Simulation summary

At the GW (G₀W₀@r²SCAN) level, BeSiP<sub>2</sub> (C222, no. 21) shows a calculated band gap of 2.1 eV.